Calculated properties

compound; symmetry; system; functional; remark; result; measured
rhombohedral Sr3CaN2H2; R-3m; -; HSE06; -; V/N 18.8 Å3/atom; -
rhombohedral Ru2Rh2Co3; R3m; (11-20) slab, 3.9 Å thick film; PET-OMat-S (machine-learned potential); -; surface energy γ 2.42 J/m²; -
tetragonal Co2Al3; I4/mmm; (101) slab, 8.6 Å thick film; PBEsol; -; total magnetic moment per atom 0.22 Bohr magnetons per atom; -
tetragonal HfZr4Zn3; P4/mmm; Ta dopant on a Zr site (TaZr) (next to 4 Hf, 4 Zn and 4 Zr), 1 of 16 replaced; PBEsol; -; DOS near EF (about ±0.4 eV) 0.824 states/eV per atom; -
monoclinic Li2Ta3N5; C2/m; Nb dopant on a Ta site (NbTa) (site 2 of 3), 8.33% Nb substitution; r²SCAN+SOC; -; DOS near EF (about ±0.4 eV) 0.141 states/eV per atom; -
rhombohedral Ni3Se2; R32; (0001) surface, 4.7 Å film; r²SCAN; -; surface energy γ 1.31 J/m²; -
tetragonal Ag2GaBO4; I-4; (100) slab, 7.3 Å thick film; r²SCAN+rVV10; -; surface energy γ 1.55 J/m²; -
orthorhombic ScTiGe4; Amm2; (010) slab, 5.6 Å thick film; HSE06; doubtful: it includes the strain energy of another functional's geometry; surface energy γ 1.67 J/m²; -
orthorhombic Zr3TiGe2; Fmm2; -; MACE-MPA-0 (machine-learned potential); -; "transverse wave speed cT in a polycrystalline solid 3.166 km s⁻¹; Debye temperature (elastic) 390.9 K"; -
AgInSiSe4; I-4; Cd substituting for Ag, 20% Cd; HSE06; -; "calculated largest Eg near the Fermi energy 2.079 eV; calculated HOMO-LUMO energy gap ΔEHL 0.000 eV"; -
hexagonal PdS (palladium monosulfide); P63/mmc; -; HSE06; -; calculated band-gap energy 0.00 eV; PdS (P42/m): band gap = 1.6 eV
tetragonal PdNiCu; I4mm; -; PBEsol; -; "a-axis lattice constant 2.651 Å; unit-cell edge length c 10.38 Å"; -